First-principles data

## rhombohedral K2Na2HgAs2 (R-3m)
DFT (LDA) results
shear modulus (Hill average): 5.34 GPa
Young's modulus (Hill average): 14.81 GPa
elastic constant C11: 33.68 GPa
elastic constant C12: 11.41 GPa
elastic constant C13: 13.98 GPa

## Au4In7Sn (P-43m)
PET-OMAD-S (machine-learned potential) results
shear modulus (Hill average): 13.74 GPa
Young's modulus (Hill average): 38.61 GPa
elastic constant C11: 85.17 GPa
elastic constant C12: 59.26 GPa
elastic constant C44: 14.29 GPa
Poisson's ratio (Hill average): 0.405

## monoclinic CaAgO2 (C2/m)
DFT (r2SCAN) results
shear modulus (Hill average): 47.55 GPa
Young's modulus (Hill average): 124.2 GPa
Poisson's ratio (Hill average): 0.305
longitudinal speed of sound in a polycrystal: 5.509 km/s
transverse speed of sound in a polycrystal: 2.916 km/s
elastic Debye temperature: 409.0 K

## tetragonal LaRu2BGe2 (P4/mmm)
PET-OMAD-S (machine-learned potential) results
shear modulus (Hill average): 71.20 GPa
Young's modulus (Hill average): 183.5 GPa
elastic constant C11: 316.7 GPa
elastic constant C12: 101.9 GPa
elastic constant C13: 67.26 GPa
elastic constant C33: 223.4 GPa

## VNi2Zn (P4/mmm)
MACE-MPA-0 (machine-learned potential) results
shear modulus (Hill average): 70.24 GPa
Young's modulus (Hill average): 184.5 GPa
elastic constant C11: 250.8 GPa
elastic constant C12: 86.14 GPa
elastic constant C13: 142.9 GPa
elastic constant C33: 249.9 GPa

## Ti3Mo5 (P4mm)
PET-MAD-S 1.6 (machine-learned potential) results
shear modulus (Hill average): 45.30 GPa
Young's modulus (Hill average): 123.6 GPa
elastic constant C11: 254.3 GPa
elastic constant C12: 106.9 GPa
elastic constant C13: 112.4 GPa
elastic constant C33: 202.7 GPa

## tetragonal CaPtZn2 (P4/mmm)
MACE-MPA-0 (machine-learned potential) results
shear modulus (Hill average): 24.14 GPa
Young's modulus (Hill average): 65.04 GPa
elastic constant C11: 101.6 GPa
elastic constant C12: 73.48 GPa
elastic constant C13: 49.00 GPa
elastic constant C33: 97.35 GPa

## tetragonal ordered Ba0.8Sr0.2Te (I4/mmm)
PET-OMat-S (machine-learned potential) results
shear modulus (Hill average): 16.64 GPa
Young's modulus (Hill average): 41.77 GPa
elastic constant C11: 49.42 GPa
elastic constant C12: 26.61 GPa
elastic constant C13: 9.29 GPa
elastic constant C33: 66.56 GPa

## Mg2Cd2Zn2Se3S3 (P1)
SevenNet-l3i5 (machine-learned potential) results
shear modulus (Hill average): 16.67 GPa
Young's modulus (Hill average): 45.12 GPa
highest zone-centre vibration of the computed cell: 327.1 cm⁻¹
energy of mixing from MgCdZnSe3 and MgCdZnS3 in the Cm structure: 2.495 meV/atom
Poisson's ratio (Hill average): 0.353
longitudinal speed of sound in a polycrystal: 4.235 km/s

## Ga6NP5 (Pmm2)
DFT-PBEsol results
shear modulus (Hill average): 56.15 GPa
Young's modulus (Hill average): 140.1 GPa
Poisson's ratio (Hill average): 0.248
Vickers hardness (empirical estimate): 8.478 GPa
longitudinal speed of sound in a polycrystal: 6.164 km/s
transverse speed of sound in a polycrystal: 3.569 km/s

## triclinic ordered HgAs0.25P1.75 (P1)
DFT-PBEsol results
shear modulus (Hill average): 30.50 GPa
Young's modulus (Hill average): 78.76 GPa
highest zone-centre vibration of the computed cell: 450.0 cm⁻¹
energy of mixing from HgP2 and HgAs2 in the Pna21 structure: 7.352 meV/atom
Poisson's ratio (Hill average): 0.291
longitudinal speed of sound in a polycrystal: 3.969 km/s

## rhombohedral GaAlO3 (R-3)
DFT (r2SCAN) results
shear modulus (Hill average): 129.2 GPa
Young's modulus (Hill average): 329.9 GPa
elastic constant C11: 455.1 GPa
elastic constant C12: 174.7 GPa
elastic constant C13: 130.8 GPa